| Compound | Space group | Case | Theory | γ_surf [J/m2] |
|---|---|---|---|---|
| (10-10) SrPtAl₂ surface | #166 | 9.9 Å film | r2SCAN | 1.2 |
| Li2O | P42/mnm | (100) surface, 10.7 Å film | SevenNet-0 (machine-learned potential) | 0.7 |